First-principles data

Compound, Symmetry, Case, Method, Remark, Result
Au, Fm3̄m, "vacancy-trapped nitrogen, nearest neighbors of N: 3 Au", r2SCAN meta-GGA, "rough, from a coarse k-mesh", relaxation volume -1.1 Å³
β-Ga2O3, C2/m, "N on O's site next to S on O's site, in its lowest form at each charge", r2SCAN meta-GGA, not checked against measurements, "relaxation volume (charge +3, Fermi level at the valence band top) 14.1 Å³; relaxation volume (charge +3, Fermi level at the conduction band bottom) 35.7 Å³; slope of the formation energy with tensile biaxial strain in the (001) plane (charge +3, Fermi level at the valence band top) -82 meV/%; slope of the formation energy with tensile strain under uniaxial stress along [100] (charge +3, Fermi level at the valence band top) 18 meV/%"
hexagonal GaN, -, "complex of a sulfur atom occupying a nitrogen lattice site and a beryllium atom occupying a gallium lattice site, lowest-energy configuration for each charge state", DD-r2SCAN, not checked against measurements, "relaxation volume (charge 0) 4.6 Å³; slope of the formation energy with tensile biaxial strain in the (001) plane (charge 0) -94 meV/%; slope of the formation energy with tensile strain under uniaxial stress along [100] (charge 0, minimum over orientations) -42 meV/%; slope of the formation energy with tensile strain under uniaxial stress along [100] (charge 0, maximum over orientations) -11 meV/%"
wurtzite AlN, P6₃mc, "complex of a zirconium atom occupying an aluminum lattice site and an oxygen atom occupying a nitrogen lattice site, lowest-energy configuration for each charge state", r2SCAN meta-GGA, not checked against measurements, "relaxation volume (charge +1, Fermi level at the valence band top) 8.4 Å³; relaxation volume (charge +1, Fermi level at the conduction band bottom) 15.1 Å³; slope of the formation energy with tensile biaxial strain in the (001) plane (charge +1, Fermi level at the valence band top) -158 meV/%; slope of the formation energy with tensile strain under uniaxial stress along [100] (charge +1, Fermi level at the valence band top, minimum over orientations) -62 meV/%; slope of the formation energy with tensile strain under uniaxial stress along [100] (charge +1, Fermi level at the valence band top, maximum over orientations) -45 meV/%"
diamond (C), -, "complex of a carbon interstitial and boron at a substitutional site, lowest-energy configuration for each charge state", r2SCAN meta-GGA, -, "relaxation volume (charge 0) 11.7 Å³; slope of the formation energy with tensile biaxial strain in the (001) plane (charge 0, minimum over orientations) -710 meV/%; slope of the formation energy with tensile biaxial strain in the (001) plane (charge 0, maximum over orientations) -338 meV/%; slope of the formation energy with tensile strain under uniaxial stress along [110] (charge 0, minimum over orientations) -490 meV/%; slope of the formation energy with tensile strain under uniaxial stress along [110] (charge 0, maximum over orientations) -147 meV/%"
ferroelectric orthorhombic HfO₂, -, "complex of a scandium atom occupying a hafnium lattice site and a scandium atom occupying a hafnium lattice site, lowest-energy configuration for each charge state", r2SCAN meta-GGA, not checked against measurements, relaxation volume (charge 0) 3.7 Å³; slope of the formation energy with tensile biaxial strain in the (001) plane (charge 0) 5 meV/%; slope of the formation energy with tensile strain under uniaxial stress along [100] (charge 0) 53 meV/%
wurtzite ZnO, P6₃mc, "complex of a sulfur atom occupying an oxygen lattice site and a silver atom occupying a zinc lattice site, lowest-energy configuration for each charge state", r2SCAN meta-GGA, not checked against measurements, "relaxation volume (charge -1, Fermi level at the valence band top) 15.9 Å³; relaxation volume (charge -1, Fermi level at the conduction band bottom) 14.2 Å³; slope of the formation energy with tensile biaxial strain in the (001) plane (charge -1, Fermi level at the valence band top) -137 meV/%; slope of the formation energy with tensile strain under uniaxial stress along [100] (charge -1, Fermi level at the valence band top, minimum over orientations) -43 meV/%; slope of the formation energy with tensile strain under uniaxial stress along [100] (charge -1, Fermi level at the valence band top, maximum over orientations) -33 meV/%"
c-Si, -, "tellurium–vacancy pair, lowest-energy configuration for each charge state", DD-r2SCAN, -, "relaxation volume (charge +1, Fermi level at the valence band top) -3.4 Å³; relaxation volume (charge +1, Fermi level at the conduction band bottom) -6.2 Å³; slope of the formation energy with tensile biaxial strain in the (001) plane (charge +1, Fermi level at the valence band top, minimum over orientations) -28 meV/%; slope of the formation energy with tensile biaxial strain in the (001) plane (charge +1, Fermi level at the valence band top, maximum over orientations) 137 meV/%; slope of the formation energy with tensile strain under uniaxial stress along [110] (charge +1, Fermi level at the valence band top, minimum over orientations) -28 meV/%; slope of the formation energy with tensile strain under uniaxial stress along [110] (charge +1, Fermi level at the valence band top, maximum over orientations) 157 meV/%"